- amorphous SiO2 with 4.1×10¹⁴ OH/cm², reaction O-[C6H15Si]* + HfCp(NMe2)3 → O-Hf(C5H5)(NMe2)2* + [C6H15Si]NMe2 (HfCp(NMe2)3 = (cyclopentadienyl)tris(dimethylamido)hafnium) at a full inhibitor layer of butyl(dimethylamino)dimethylsilane (bound by SiMe2(nBu)(NMe2) + H* → SiC6H15* + C2H7N; 2.1 per nm²), supercell area of 1.45 nm²: ωB97M-V//r2SCAN+rVV10 (remark: not checked against measurements; a higher saddle may lie on the way; from a constrained structure, not a true saddle; one patch of a glass that a learned potential made; the slab has a lower form) ETS relative to the separated reactants 2.01 eV, surface reaction barrier starting from the adsorbed state 2.92 eV